First-principles data

amorphous Al2O3 on bixbyite In2O3(001), O atom (bonded to 2 Al at 1.93 to 1.98 Å and 2 In at 2.14 to 2.17 Å; at the interface) in a stack by r2SCAN ΔSCF on HSE06 geometries (remark: atoms' shifts narrowly missed their lab check; one small model of the interface) => core-level O 1s binding-energy shift (relative to the mean line inside the bixbyite In2O3) 0.64 eV
amorphous GaZnO_x (Ga/Zn = 1/5), O atom (neighbours Ga at 1.80 Å (which has 4 O), Ga at 1.82 Å (4 O), Zn at 1.96 Å (4 O)), no defects, quench #1 by HSE06 ΔSCF on r2SCAN geometries (remark: not checked against measurements; a learned potential made the glass) => core-level O 1s binding-energy shift (relative to its element's mean in the defect-free film) 0.52 eV